| formula | space group | functional | absorption cross section per particle volume (C_abs/V) for a small sphere immersed in water, 400 to 700 nm [μm²/μm³] | absorption cross section per particle volume (C_abs/V) for a small sphere immersed in water, 700 to 1350 nm [μm²/μm³] |
|---|---|---|---|---|
| Y-Au compound YAu8 | I4/mmm | r²SCAN | 29 | 3.0 |
| Nb2W3Mo | Cmmm | r²SCAN | 11 | 4.1 |
| Nd-Pt-Al compound NdPtAl | Pnma | r²SCAN | 21 | 4.8 |
| Ba2RuIrSi2 | P-4m2 | r2SCAN+rVV10 | 19 | 8.4 |